DFT results

At the r2SCAN+rVV10 level, a random alloy of Mg0.489Zn0.511Se (F-43m) shows an average Mg–Se bond length of 2.55 Å and an average Zn–Se bond length of 2.46 Å. At the r2SCAN+U level, a random alloy of YCr0.25Mn0.75O3 (Pnma) shows an average Cr–O bond length of 2.00 Å and an average Mn–O bond length of 2.02 Å. According to r2SCAN, a chemically disordered alloy of Cu$_{2}$Zn$_{0.083}$Mg$_{0.917}$SiSe$_{4}$ (#31) has an average Zn–Se bond length of 2.49 Å and an average Mg–Se bond length of 2.59 Å. According to r2SCAN, a chemically disordered alloy of Cu$_{2}$HgSiSe$_{1.5}$S$_{2.5}$ (#31) has an average Cu–Se bond length of 2.43 Å, an average Cu–S bond length of 2.30 Å, an average Hg–Se bond length of 2.65 Å, an average Hg–S bond length of 2.60 Å, an average Si–Se bond length of 2.29 Å and an average Si–S bond length of 2.15 Å. According to r2SCAN+rVV10, a chemically disordered alloy of Cd$_{x}$Mg$_{1-x}$Te (x = 0.629) (#216) has an average Cd–Te bond length of 2.82 Å and an average Mg–Te bond length of 2.79 Å. According to r2SCAN+U, a chemically disordered alloy of GdTi$_{x}$Ga$_{1-x}$O$_{3}$ (x = 0.125) (#62) has an average Ti–O bond length of 2.03 Å and an average Ga–O bond length of 1.99 Å. At the r2SCAN level, a chemically disordered alloy of (Y$_{x}$Ca$_{1-x}$)$_{2}$Ru$_{2}$O$_{7}$ (x = 0.625) (#227) shows an average Y–O bond length of 2.40 Å and an average Ca–O bond length of 2.47 Å. According to r2SCAN, a chemically disordered alloy of Lu$_{x}$Sc$_{1-x}$VO$_{4}$ (x = 0.25) (#141) has an average Lu–O bond length of 2.31 Å and an average Sc–O bond length of 2.25 Å. According to r2SCAN+rVV10, a chemically disordered alloy of CdS$_{1-x}$Se$_{x}$ (x = 0.25) (#186) has an average Cd–S bond length of 2.54 Å and an average Cd–Se bond length of 2.63 Å. At the r2SCAN level, a chemically disordered alloy of Ta$_{2}$Ni$_{0.75}$Si$_{0.25}$ (#140) shows an average Ta–Ni bond length of 2.63 Å, an average Ta–Si bond length of 2.65 Å, a ⟨d$_{NN}$(Ni–Ni)⟩ of 2.43 Å, an average Ni–Si bond length of 2.44 Å and a ⟨d$_{NN}$(Si–Si)⟩ of 2.56 Å. At the r2SCAN level, a random alloy of LuNb0.25Ta0.75O4 (C2/c) shows an average Nb–O bond length of 1.89 Å and an average Ta–O bond length of 1.90 Å. At the r2SCAN+U level, a chemically disordered alloy of Ni$_{x}$Ca$_{1-x}$Nb$_{2}$O$_{6}$ (x = 0.083) (#60) shows an average Ni–O bond length of 2.16 Å and an average Ca–O bond length of 2.36 Å. According to r2SCAN+rVV10, a chemically disordered alloy of Mo(Se$_{1-x}$O$_{x}$)$_{2}$ (x = 0.0285) (#160) has an average Mo–Se bond length of 2.53 Å and an average Mo–O bond length of 2.06 Å. According to r2SCAN, a chemically disordered alloy of Ba$_{3}$V$_{1.5}$Nb$_{0.5}$O$_{8}$ (#166) has an average V–O bond length of 1.71 Å and an average Nb–O bond length of 1.84 Å. At the r2SCAN level, a chemically disordered alloy of Gd$_{x}$Er$_{1-x}$VO$_{4}$ (x = 0.5) (#141) shows an average Gd–O bond length of 2.39 Å and an average Er–O bond length of 2.35 Å. At the r2SCAN+rVV10 level, a random alloy of In0.733Y0.267Te (Fm-3m) shows an average In–Te bond length of 3.18 Å and an average Y–Te bond length of 3.09 Å. At the r2SCAN+U level, a random alloy of Ni0.083Mg0.917Ta2O6 (P42/mnm) shows an average Ni–O bond length of 2.09 Å and an average Mg–O bond length of 2.09 Å. According to r2SCAN, a chemically disordered alloy of Mn$_{x}$Zr$_{1-x}$Pt$_{3}$ (x = 0.75) (#221) has an average Mn–Pt bond length of 2.78 Å and an average Zr–Pt bond length of 2.81 Å. At the r2SCAN+rVV10 level, a chemically disordered alloy of Al$_{x}$Mn$_{1-x}$Sb (x = 0.733) (#216) shows an average Al–Sb bond length of 2.67 Å and an average Mn–Sb bond length of 2.68 Å. At the r2SCAN level, a chemically disordered alloy of (Ga$_{x}$Al$_{1-x}$)$_{2}$Se$_{3}$ (x = 0.75) (#9) shows an average Ga–Se bond length of 2.43 Å and an average Al–Se bond length of 2.41 Å. According to r2SCAN+U, a chemically disordered alloy of Ni$_{x}$Mn$_{1-x}$MoO$_{4}$ (x = 0.5) (#13) has an average Ni–O bond length of 2.08 Å and an average Mn–O bond length of 2.14 Å. According to r2SCAN, a chemically disordered alloy of Mn$_{x}$Co$_{1-x}$Sn$_{2}$ (x = 0.5) (#140) has a ⟨d$_{NN}$(Mn–Mn)⟩ of 2.77 Å, an average Mn–Co bond length of 2.67 Å, an average Mn–Sn bond length of 2.85 Å, a ⟨d$_{NN}$(Co–Co)⟩ of 2.82 Å and an average Co–Sn bond length of 2.78 Å. According to r2SCAN, a chemically disordered alloy of Cu$_{2}$ZnSi$_{0.75}$Sn$_{0.25}$S$_{4}$ (#31) has an average Si–S bond length of 2.15 Å and an average Sn–S bond length of 2.41 Å. According to r2SCAN, a chemically disordered alloy of Sc$_{x}$Y$_{1-x}$N (x = 0.631) (#225) has an average Sc–N bond length of 2.30 Å and an average Y–N bond length of 2.38 Å.